Calculated properties

Within PBE, the (100) surface of SnSiO4 [Pmn21] (4.5 Å film) (remark: doubtful: the cell's symmetry or starting geometry may have kept it from a lower structure) is found to have an ionization potential of 6.89 eV.